With r²SCAN+rVV10, we obtain for YZnAsO (P4/nmm) a shear modulus μ of 43 GPa and a Young's modulus of 110 GPa.
With HSE06, we obtain for hexagonal InGaO3 (P63/mmc) an enthalpy of formation of -1.79 eV/atom.
With the RPA on formation and cohesion (on r²SCAN's orbitals), we obtain for C49 hafnium disilicide a RPA atomization energy per atom of 5.57 eV/atom and a random-phase-approximation (RPA) formation energy of -0.48 eV/atom.
With spin-polarised G₀W₀@HSE06, we obtain for NaV2O4 (C2/c) a HSE06+G0W0 offset of the lowest empty d level above the conduction band minimum of 0.00 eV.
Calculations on Tl2LaBr5 (Pnma) with r2SCAN yield a shear modulus μ of 9 GPa and a Young's modulus of 24 GPa.
With r2SCAN, we obtain for Pt2SnSb3 (Pm) a K0 of 110 GPa.
Calculations on RaSbO2I (Cmcm) with r²SCAN+rVV10 yield a shear modulus μ of 16 GPa and a Young's modulus of 43 GPa.
Calculations on monocalcium aluminate (CaAl2O4) (P21) with r2SCAN yield a net magnetic moment μ of 0.00 μB/atom.